formula	symmetry	case	theory	remark	result
ordered CdS$_{0.25}$Se$_{0.5}$Te$_{0.25}$	P$\bar{4}$m2	-	TASK	-	directional harmonic mean hole mass ⟨1/m$_h$*⟩⁻¹ 0.371 m_e
Pt$_5$InP	P4/mmm	-	HSE	-	average volume per atom 15.6 A^3/atom
RuMo$_3$C$_2$N$_2$	P$\bar{3}$m1	-	GGA-PBEsol	without LO-TO splitting	highest Γ-point phonon frequency 692 cm^-1
SrMgZn$_2$Ge$_2$	P$\bar{3}$m1	(0001) biaxial strain, ε = -0.8%	PET-MAD-S 1.6 (machine-learned potential)	-	strain energy per atom 1.136 meV atom⁻¹; mean biaxial stress (tension positive) -1.120 GPa
NaO2Cl	C2/c	-	HSE	-	frequency of the lowest Γ-point optical mode (negative values denote imaginary frequencies) 72.74 cm^-1
YNi$_2$GeSb	I4mm	-	vdW-DF3-opt1	-	calculated electronic band gap 0.00 eV
ordered Na$_{0.5}$Li$_{0.5}$Se	P$\bar{6}$m2	-	GGA-PBEsol	-	electronic DOS in a window of about ±0.2 eV centered on the Fermi energy 0.404 states/eV per atom; average Fermi velocity 5.587 10⁵ m/s
TaRu$_2$	P6$_3$/mmc	-	GGA-PBEsol	-	average volume per atom 14.8 A^3/atom
CsSrIrH$_6$	F$\bar{4}$3m	-	GGA-PBEsol	without LO-TO splitting	highest Γ-point phonon frequency 1992 cm^-1
MgZnSeTe	R3m	-	r²SCAN	-	lattice parameter along the a axis 4.275 Å; c 20.90 Å; density ρ 4.461 g/cm^3; mean nearest-neighbor separation 2.539 Å; smallest first-neighbour distance of magnesium 2.584 Å; maximum first-shell bond length around magnesium 2.812 Å
ordered Ga$_{0.25}$Al$_{0.25}$In$_{0.5}$As	P2/m	-	r²SCAN	-	electronic DOS in a window of about ±0.4 eV centered on the Fermi energy 0.340 states/eV per atom; highest Γ-point phonon frequency of the simulation cell 267.6 cm^-1
AgAuCuNbTe4	P222	-	GGA-PBEsol	-	bulk modulus 30 GPa
Cd$_2$Pb$_2$ZnSe$_5$	R3m	-	GGA-PBEsol	-	E$_f$ -0.44 eV per atom
ordered W$_{0.5}$Mo$_{0.5}$Se$_2$	Cm	external pressure of 6 GPa	HSE06+D3	without LO-TO splitting	highest Γ-point phonon frequency 367 cm^-1
BeCdSeTe	I212121	-	r²SCAN	-	bulk modulus 56 GPa
Al$_7$P$_5$As$_2$	R3m	-	r²SCAN	-	conduction-band effective mass 0.33 m_e
TaPt$_2$	Immm	-	HSE	-	electronic DOS in a window of about ±0.2 eV centered on the Fermi energy 0.420 states/eV per atom; average Fermi velocity 7.435 10⁵ m/s
RbGaGe	P63/mmc	-	GGA-PBEsol	-	average volume per atom 29.3 A^3/atom
ordered AuAlS$_{0.5}$Se$_{1.5}$	C2	-	HSE	-	calculated lowest direct bandgap 3.027 eV
TaNbC	P31m	-	GGA-PBEsol	-	frequency of the lowest Γ-point optical mode (negative values denote imaginary frequencies) 125.2 cm^-1; ρ$_{ab}$ (phonon-limited, 300 K) 36.29 micro-ohm cm; phonon resistivity ρ$_{ph}$ parallel to c at T = 300 K 26.68 micro-ohm cm; λ 0.288; electron mean free path at 300 K 6.537 nm
Ca$_3$Cd$_2$Sb$_4$	C2/m	-	HSE	-	average volume per atom 29.0 A^3/atom
cubic perovskite rubidium zinc fluoride	-	-	DD-RSH-CAM	-	calculated electronic band gap 10.27 eV
ordered Mg$_{0.6}$Zn$_{0.4}$S	R3m	lattice parameters set to Cd$_3$Zn$_2$S$_5$ values	GGA-PBEsol	without LO-TO splitting	highest Γ-point phonon frequency 379 cm^-1
alpha-copper gallium oxide	-	+0.8% strain applied along the [0001] axis	DFT-LDA	-	strain energy per atom 0.970 meV atom⁻¹; uniaxial stress (tension positive) 3.715 GPa